First-principles data

Formula; Symmetry; System; Functional; Result
Cl8CsH2Ta; P-1, no. 2; -; r2SCAN+rVV10; enthalpy of formation -1.48 eV per atom
ScRhZn4; F-43m; (110) surface, ending in ScRhZn2 over 2 Zn, from the bulk band edges; hybrid DFT (HSE06); IP 3.66 eV